Compound & Space group & System & Functional & Remark & Result \\
\hline
ZrTaC$_{2}$ & P3m1, no. 156 & Hf at the Ta position (HfTa) (site 2 of 3), 1/9 substitution & DFT-r2SCAN & doubtful & substitution energy -0.85 eV \\
HfTi3Pt6 & Amm2 & - & DFT-PBEsol & - & calculated band gap 0.00 eV \\